Computed values

According to HISS, an O vacancy with added N near the interface of amorphous Al2O3 on amorphous In3GaZn2O8 (6.7 Å into the amorphous In3GaZn2O8 from interface 2) (remark: one site in one model; shallow levels aren't counted; includes a wider rearrangement of the stack; a more oxidized form may be more stable; its depth differs with its charge) has a preferred charge state for a Fermi level at the valence band top of amorphous In$_{3}$GaZn$_{2}$O$_{8}$ of 5 e.